Computed values

crystal & space group & case & method & remark & highest zone-center phonon frequency [cm-1] \\
\hline
CuNiRhZr & Pmmm & +4.5% uniaxial strain along [001] & PET-OMAD-S (machine-learned potential) & without LO-TO splitting & 224 \\
SnTeTi & P4/nmm & - & DFT (PBEsol) & without LO-TO splitting & 260 \\
Hf2N3Ru & Immm & on the lattice of Hf2NbN3 & DFT (PBEsol) & without LO-TO splitting & 598 \\
In2SnPb & I-4m2 & -2% uniaxial strain along [010] & DFT (PBEsol) & without LO-TO splitting & 106 \\